First-principles data

Compound, Symmetry, Method, Remark, Energy relative to the composition-weighted average of Y3Au2Zn and La3Au2Zn in their P4/mmm forms [meV atom⁻¹]
La5YAu4Zn2, #107, vdW-DF-C09, doubtful: it includes the strain energy of another functional's geometry, 7.363